At the r²SCAN level, ZrRu2RhB (#123) shows a mean atoms-in-molecules (AIM) charge on Zr of 1.80 e, a mean atoms-in-molecules (AIM) charge on Ru of -0.48 e, a mean atoms-in-molecules (AIM) charge on Rh of -0.66 e and a mean atoms-in-molecules (AIM) charge on B of -0.18 e.

At the r²SCAN level, Mn2Ni9As (#123) shows a mean atoms-in-molecules (AIM) charge on Mn of 0.69 e, a mean atoms-in-molecules (AIM) charge on Ni of -0.13 e and a mean atoms-in-molecules (AIM) charge on As of -0.22 e.

According to r²SCAN, Sc3Cu2Cd (#123) has a formation energy of -0.28 eV per atom.

According to r²SCAN, Y4SiSe3 (Cmmm) has an Y–Si nearest-neighbor distance of 2.80 Å and an Y–Se nearest-neighbor distance of 2.90 Å.

According to r²SCAN, Li3CeBi2 (P-3m1) has a hydrostatic pressure coefficient of the energy gap of -46.3 meV/GPa, a calculated ∂Eg/∂(ln V) of 1.80 eV, a calculated slope of the minimum direct gap vs. ln(V/V0) of 3.35 eV, a slope of ln(magnetic moment) vs. ln(volume) of 0.19 and a modulus of hydrostatic compression of 38.9 GPa.

At the r²SCAN level, Ba4PdTaO8 (#65) (remark: elastically unstable) shows a ρ_calc of 7.10 g/cm^3.

At the r2SCAN+rVV10 level, RbSc2Cl6 (#12) shows a largest local spin moment inside an integration sphere of 0.32 Bohr magnetons.

According to r²SCAN, KLiSnF6 (#163) has an electron density-of-states effective mass of 0.79 m₀, a conduction-band effective DOS at 300 K of 1.8e+19 per cm³, an E_CB2 − E_CB1 of 0.43 eV, a hole density-of-states effective mass of 41 m₀, a valence-band effective DOS at 300 K of 6.7e+21 per cm³ and a VB1–VB2 splitting of 0.00 eV.